crystal  symmetry  system  method  distance between Cd and its nearest neighbor P in the 0 charge state [angstrom]  off-centre displacement of the Cd atom at charge 0 [angstrom]  distance between Cd and its nearest neighbor P in the -1 charge state [angstrom]  off-centre displacement of the Cd atom at charge -1 [angstrom]
cubic Al$_3$GaP$_4$  P$\bar{4}$3m  Cd$_\text{Al}$, atomically ordered alloy  HSE  2.47  0.10  2.51  0.01